Calculated properties

| compound | case | functional | remark | surface energy [J/m2] |
|---|---|---|---|---|
| pyrochlore In₂Ru₂O₇ | (2 1 1)-oriented surface | r2SCAN | may be polar | 1.56 |